Simulation summary

At the rev-vdW-DF2 level, IrCl(CO)3_ad on the IrAl(110) facet terminated by both Al and Ir and already bearing H adatoms at an areal density of 7.8 nm⁻² (cell cross-section 1.02 nm^2) (remark: a bond is so stretched that an adsorbate may be little more than its pieces; an adsorbed state may be short-lived) shows a longest C–O bond in the adsorbed species of 1.20 Å.